formula; symmetry; system; method; result
CaO₆Sr₂U; P2₁/c; -; r2SCAN meta-GGA; "mean Sr Bader volume 17.1 Å3; mean Ca Bader volume 11.6 Å3; mean U Bader volume 14.0 Å3; mean O Bader volume 15.5 Å3"
CoInLa₂Sn; P4/mmm; Sn-119 Moessbauer spectrometry; r2SCAN meta-GGA; "Sn isomer shift relative to CaSnO₃ or SnO₂ 2.06 mm/s; Sn quadrupole splitting 0.84 mm/s; Sn-site V_zz -10.2 ×10²¹ V/m²; EFG asymmetry (Sn) 0.00"
CuNi₂RhSc₄; R3̄m; -; r2SCAN meta-GGA; "modulus of rigidity 52.0 GPa; elastic modulus (E) 136 GPa; negative ratio of transverse to axial strain 0.31; ρ_calc 5.94 g/cm³; incompressibility K 117 GPa; universal anisotropic index 0.00"
In₂Pd₂Sc; P3̄m1; -; r2SCAN meta-GGA; "wavelength of the reflectance dip 410 nm; reflectivity at the dip wavelength 48 %"
AlInTe₃; Cc; -; r2SCAN+rVV10; "band gap pressure coefficient 16.4 meV/GPa; calculated band gap volume deformation potential -0.43 eV; calculated derivative of the smallest direct gap with respect to ln V -2.01 eV; incompressibility K 25.9 GPa"
GeNa₂O₆Te; P3̄1c; -; HSE06 hybrid DFT; calculated bandgap energy 4.86 eV
ZrTaNb3; Cmcm; -; r2SCAN meta-GGA; "imaginary part of the interband dielectric function at 3 eV 17; imaginary part of the interband dielectric function at 5 eV 18"
Cs₄NdPm₃Se₈; R3̄m; -; r2SCAN+rVV10; electron band mass 0.49 m₀
CrSn₂Ti₆; P6̄2m; -; r2SCAN meta-GGA; "minimum titanium–chromium bond distance d_min 2.51 Å; minimum titanium–tin bond distance d_min 2.91 Å"
Rb2AsBr5; I4mm; -; r2SCAN+rVV10; electron band mass 0.66 m₀
AgInTeS; I212121; -; r2SCAN+rVV10; E(VB) − E(VB−1) 0.00 eV
H₈O₈SnSr₂; P2₁/c; -; r2SCAN+rVV10; "B/G ratio 2.87; compressional wave velocity 4.76 km s⁻¹; speed of sound (transverse waves) 2.32 km s⁻¹; mean sound speed 2.61 km s⁻¹; Debye temp. 360 K; lower limit of lattice thermal conductivity 1.1 W/(m K)"
Sn; I4/m; Sn-119 Moessbauer spectrometry; r2SCAN meta-GGA; mean isomer shift δ with respect to CaSnO₃ or SnO₂ 2.64 mm/s
F₄I₂Pu; P1̄; -; r2SCAN+rVV10; calculated band gap in the presence of spin-orbit coupling 0.00 eV
CoFe₃Ti₄; Pmmm; -; r2SCAN meta-GGA; "imaginary part of the interband dielectric function at 3 eV 25; imaginary part of the interband dielectric function at 5 eV 11"
H₂Ta; Fm3̄m; -; r2SCAN meta-GGA; formation energy from the elements -0.11 eV per atom
BeCdS₂; I4̄2d; -; r2SCAN meta-GGA; electron band mass 0.30 m₀
Hf₂Ir₄ScZn; R3̄m; -; r2SCAN meta-GGA; "wavelength of the reflectance dip 500 nm; reflectivity at the dip wavelength 39 %"
NaLi2AsBr6; R3; -; r2SCAN with spin–orbit coupling; "valence-band spin splitting 100 meV; conduction-band spin splitting 77 meV"
Au₄In₂Y₃; Amm2; -; r2SCAN meta-GGA; "hyperbolic spectral bandwidth Δ(ħω) 0.00 eV; interband ε_2 averaged over 800–2500 nm 29"
La2Pd4Ge3As; P4mm; -; r2SCAN meta-GGA; "CIELAB lightness L* 73; a* coordinate in CIELAB color space -3; b* (CIELAB color) 6; C* value in CIELAB color space 7"
S₂Ti₅; C2/c; -; r2SCAN meta-GGA; formation energy from the elements -0.97 eV per atom
CoNi₃Se₈; C2/m; -; r2SCAN+rVV10; "real permittivity ε′ at 633 nm -2.7; Im(ε) at 633 nm 23"
CLa₃Sn; Pm3̄m; -; r2SCAN meta-GGA; "minimum lanthanum–carbon bond distance d_min 2.61 Å; minimum lanthanum–tin bond distance d_min 3.69 Å"
Al₄MnNiY₂; Amm2; -; r2SCAN meta-GGA; "per-atom electron population of the occupied Al(3p) states 2.3; normalized first moment of the occupied Al 3p projected density of states about E_F -2.72 eV"
CuMgPt₂; I4/mmm; -; r2SCAN meta-GGA; resistivity × MFP, worst axis 11.1 ×10⁻¹⁶ Ω m²
Ba₂BiO₆Ru; P6₃/mmc; -; HSE06 hybrid DFT; calculated min. direct gap 0.87 eV
Ir₂NiRu; P4/mmm; -; r2SCAN meta-GGA; "Ni 3d partial density of states at the Fermi level per eV per Ni atom 1.59; Ru 4d partial density of states at the Fermi level per eV per Ru atom 0.95; Ir 5d partial density of states at the Fermi level per eV per Ir atom 0.94"
InNiSe₃Zr; P2₁/m; -; r2SCAN meta-GGA; atomic volume 23.8 Å3/atom
epsilon-Fe₂O₃; -; -; r2SCAN+U; "hole effective mass along a 3.6 m₀; hole effective mass along b 4.2 m₀; m_h* (∥ c) 5.0 m₀"
C₂V₅; C2/c; -; r2SCAN meta-GGA; bulk modulus B 264 GPa
Cl₇Cs₃Pd₂; I4/mmm; -; HSE06 hybrid DFT; largest magnitude of the magnetisation integrated over one Pd-centred atomic sphere 1.07 μB